When ScHfPt4Si2 (Amm2) is calculated with r2SCAN meta-GGA, the Pt–Si nearest-neighbor distance is 2.41 Å, the Hf–Si nearest-neighbor distance is 2.75 Å and the Sc–Si nearest-neighbor distance is 2.75 Å.

When Li2USnSe4 (P2/m) is calculated with r2SCAN meta-GGA, the U–Se nearest-neighbor distance is 2.79 Å, the Li–Se nearest-neighbor distance is 2.83 Å and the Sn–Se nearest-neighbor distance is 2.96 Å.

We ran r²SCAN+U on TlCuPO4 (C2/c) and found that its P–O nearest-neighbor distance is 1.51 Å, its Cu–O nearest-neighbor distance is 1.92 Å and its Tl–O nearest-neighbor distance is 2.58 Å.

We ran r2SCAN meta-GGA on SrIrIn6 (P4/mmm) and found that its Ir–In nearest-neighbor distance is 2.77 Å, its shortest In–In bond length is 2.79 Å and its Sr–In nearest-neighbor distance is 3.56 Å.

We ran r²SCAN+rVV10 on CHO (P-1) and found that its H–O nearest-neighbor distance is 0.97 Å, its C–H nearest-neighbor distance is 1.08 Å, its C–O nearest-neighbor distance is 1.23 Å and its shortest C–C bond length is 1.39 Å.

When LaRhCuSn2 (P4/nmm) is calculated with r2SCAN meta-GGA, the Rh–Sn nearest-neighbor distance is 2.59 Å, the Cu–Sn nearest-neighbor distance is 2.64 Å and the La–Cu nearest-neighbor distance is 3.43 Å.

We ran r2SCAN meta-GGA on HfTiBiP (P-3m1) and found that its Ti–P nearest-neighbor distance is 2.48 Å, its Hf–P nearest-neighbor distance is 2.55 Å and its Ti–Bi nearest-neighbor distance is 2.90 Å.

When Y4FeIn (C2/c) is calculated with r2SCAN meta-GGA, the Y–Fe nearest-neighbor distance is 2.86 Å and the Y–In nearest-neighbor distance is 3.21 Å.

We ran r2SCAN meta-GGA on FeRh4Zn2Sn (P4/mmm) and found that its Fe–Rh nearest-neighbor distance is 2.61 Å, its Rh–Zn nearest-neighbor distance is 2.61 Å and its Rh–Sn nearest-neighbor distance is 2.66 Å.

When Ta3SBr4Cl3 (P3m1) is calculated with r²SCAN+rVV10, the Ta–S nearest-neighbor distance is 2.39 Å, the Ta–Cl nearest-neighbor distance is 2.41 Å and the Ta–Br nearest-neighbor distance is 2.67 Å.

We ran r²SCAN+rVV10 on RbIn3S5 (P2/m) and found that its In–S nearest-neighbor distance is 2.45 Å and its Rb–S nearest-neighbor distance is 3.42 Å.

When Sc2HfAlN (P4/mmm) is calculated with r2SCAN meta-GGA, the Hf–N nearest-neighbor distance is 2.19 Å, the Sc–N nearest-neighbor distance is 2.19 Å and the Hf–Al nearest-neighbor distance is 3.10 Å.

When CrF5 (C2/c) is calculated with r²SCAN+U+rVV10, the Cr–F nearest-neighbor distance is 1.72 Å.

When ordered CdSn0.5Ge0.5As2 (I-42m) is calculated with r²SCAN+rVV10, the Ge–As nearest-neighbor distance is 2.46 Å, the Cd–As nearest-neighbor distance is 2.61 Å and the Sn–As nearest-neighbor distance is 2.65 Å.

We ran r²SCAN+U on manganese chromate (C2/m) and found that its Cr–O nearest-neighbor distance is 1.62 Å and its Mn–O nearest-neighbor distance is 2.05 Å.

When Ag8In2Ga (C2/m) is calculated with r2SCAN meta-GGA, the Ag–Ga nearest-neighbor distance is 2.83 Å, the shortest Ag–Ag bond length is 2.87 Å and the Ag–In nearest-neighbor distance is 2.87 Å.

When AlTa4S8 (P6_3/mmc) is calculated with r2SCAN meta-GGA, the Al–S nearest-neighbor distance is 2.42 Å and the Ta–S nearest-neighbor distance is 2.44 Å.

When RhPtCu3 (C2/m) is calculated with r2SCAN meta-GGA, the shortest Cu–Cu bond length is 2.49 Å, the shortest Rh–Rh bond length is 2.53 Å, the Rh–Cu nearest-neighbor distance is 2.57 Å and the Pt–Cu nearest-neighbor distance is 2.62 Å.

When Rh2AuGa (P4/mmm) is calculated with r2SCAN meta-GGA, the Rh–Ga nearest-neighbor distance is 2.54 Å and the Rh–Au nearest-neighbor distance is 2.83 Å.

When TlPb2OsO6 (P2_1/c) is calculated with r2SCAN meta-GGA, the Os–O nearest-neighbor distance is 1.87 Å, the Pb–O nearest-neighbor distance is 2.39 Å and the Tl–O nearest-neighbor distance is 2.67 Å.

When C12H11Br2NO4 (P-1) is calculated with r²SCAN+rVV10, the C–H nearest-neighbor distance is 1.08 Å, the C–O nearest-neighbor distance is 1.21 Å, the shortest C–C bond length is 1.38 Å, the C–N nearest-neighbor distance is 1.40 Å and the C–Br nearest-neighbor distance is 1.89 Å.

We ran r2SCAN meta-GGA on LaYGe2 (Pmc2_1) and found that its shortest Ge–Ge bond length is 2.67 Å, its La–Ge nearest-neighbor distance is 3.06 Å and its Y–Ge nearest-neighbor distance is 3.07 Å.

We ran r2SCAN meta-GGA on Y3NiIr2Al3 (P-62m) and found that its Ni–Al nearest-neighbor distance is 2.59 Å, its Ir–Al nearest-neighbor distance is 2.71 Å and its Y–Ni nearest-neighbor distance is 2.82 Å.

When Sc2Fe3Ge (P6_3/mmc) is calculated with r2SCAN meta-GGA, the shortest Fe–Fe bond length is 2.42 Å, the Fe–Ge nearest-neighbor distance is 2.54 Å and the Sc–Fe nearest-neighbor distance is 2.91 Å.